Calculated properties

crystal	symmetry	case	functional	remark	result
beta-Ga$_{2}$O$_{3}$	-	N$_{\mathrm{i}}$, charge +2, spin 1/2, about C1 symmetry, nucleus: Ga with 6 O at 1.89 to 2.21 Å, 2.78 Å from the atom with the most spin	r2SCAN on HSE06 geometries	-	quadrupole coupling eQVzz/h of ⁶⁹Ga 19.4 MHz; net spin on the atom (in its Voronoi cell) 0.005 electrons
GaN	-	O$_{\mathrm{N}}$–v$_{\mathrm{Ga}}$ center, charge -1, spin 1/2, about C1 symmetry, nucleus: Ga with 4 N at 1.92 to 1.95 Å, 1.92 Å from the atom with the most spin	hybrid DFT (HSE06)	-	quadrupole coupling eQVzz/h of ⁶⁹Ga 11.1 MHz; field-gradient asymmetry η 0.47; net spin on the atom (in its Voronoi cell) -0.004 electrons; net s spin on the atom (in its PAW sphere) -0.006 electrons; net p spin on the atom (in its PAW sphere) -0.011 electrons; net d spin on the atom (in its PAW sphere) 0.009 electrons
monoclinic ZnGaInO$_{4}$	P2/m, No. 10	v$_{\mathrm{Zn}}$, Ga and Zn ordered in rows, charge -1, spin 1/2, about Cs symmetry, nucleus: Ga with 5 O at 1.85 to 2.18 Å, 4.46 Å from the atom with the most spin, mean of 2 alike	r2SCAN on HSE06 geometries	this charge is never the stable one	quadrupole coupling eQVzz/h of ⁶⁹Ga 13.7 MHz; net spin on the atom (in its Voronoi cell) 0.000 electrons
alpha-Al2O3	R-3c	Ga on Al's site, charge +1, spin 1/2, about C1 symmetry, nucleus: Ga with 5 O at 1.83 to 2.04 Å, part of the defect, 2.4 Å from the atom with the most spin	hybrid DFT (HSE06)	-	quadrupole coupling eQVzz/h of ⁶⁹Ga 24.0 MHz; field-gradient asymmetry η 0.17; net spin on the atom (in its Voronoi cell) 0.000 electrons; net s spin on the atom (in its PAW sphere) -0.003 electrons; net p spin on the atom (in its PAW sphere) -0.004 electrons; net d spin on the atom (in its PAW sphere) 0.006 electrons
alpha-quartz SiO2	P3221	C on Si's site next to Ga on Si's site, charge 0, spin 1/2, about C1 symmetry, nucleus: Ga with 4 O at 1.77 to 1.95 Å, part of the defect, 3.55 Å from the atom with the most spin	r2SCAN on HSE06 geometries	-	quadrupole coupling eQVzz/h of ⁶⁹Ga 51.8 MHz; net spin on the atom (in its Voronoi cell) 0.000 electrons